potassium- and Ta-codoped perovskite BaTiO3 (4 K for Ba, 4 Ta for Ti, 8 f.u.), one quasi-random cell, stress-free, space group Cc / PBEsol (remark: not checked against measurements) / lowest zone-center optical phonon (40-atom cell, no LO-TO splitting) 74 cm-1 / highest zone-center optical phonon (40-atom cell, no LO-TO splitting) 886 cm-1